{"formula": "gaseous Co(iPr-amd)2", "case": "name: bis(N,N'-diisopropylacetamidinato)cobalt", "xc": "ωB97M-V//ωB97X-D3(BJ)", "remark": "not a one-electron transition, so may not be a spectrum's first strong band", "Co 3d share of the orbital emptied by vertical ionization [%]": 95, "root-mean-square radius of the orbital emptied by vertical ionization [Å]": 0.8}